{"formula": "trigonal BaFeIrO₆", "sg": "P312", "case": "under 1.5 GPa", "xc": "DFT (r2SCAN)", "remark": "doubtful", "incompressibility [GPa]": 110}
{"formula": "CdAlAsTe", "sg": "R3m", "xc": "DFT-LDA", "incompressibility [GPa]": 60}
{"formula": "hexagonal GaPdSc", "sg": "P-6m2", "xc": "SevenNet-l3i5 (machine-learned potential)", "incompressibility [GPa]": 108}
{"formula": "orthorhombic Ge₂MgO₅", "sg": "Cmcm", "xc": "MACE-MPA-0 (machine-learned potential)", "incompressibility [GPa]": 157}
{"formula": "cubic F₆NaW", "sg": "Fm-3m", "xc": "PET-OMat-S (machine-learned potential)", "incompressibility [GPa]": 22}
{"formula": "VFe2Pd6", "sg": "Fmmm", "xc": "DFT (PBEsol)", "remark": "doubtful", "incompressibility [GPa]": 195}
{"formula": "orthorhombic Ir₂O₈TiW", "sg": "Cmm2", "xc": "PET-OMat-S (machine-learned potential)", "incompressibility [GPa]": 232}
{"formula": "tetragonal NbRu", "sg": "P4/nmm", "xc": "SevenNet-l3i5 (machine-learned potential)", "incompressibility [GPa]": 209}